First-principles data

With ωB97X-D3(BJ), we obtain for the gas-phase reaction CoCp2 + Si(OH)(NH2)3 → Co(OSi(NH2)3)Cp + CpH (second reactant: a molecular model of a silanol on nitride; surface modeled: silicon nitride) (remark: the new group bends back onto the metal, which a surface may not allow; a ground state's spin is unsure) an interatomic distance R(Co-O) of the newly created bond in the first product of 1.92 Å, a Mayer bond order (MBO) of the newly formed Co–O bond in the first product of 0.67 and a Hirshfeld charge of Co in the first product of 0.34 e.
With ωB97X-D3(BJ), we obtain for gaseous Co(O)H⁻ (quartet, anion of: hydridooxocobalt) a r(Co-O) of 1.674 Å, a r(Co-H) of 1.647 Å and a ∠H–Co–O of 180 degrees.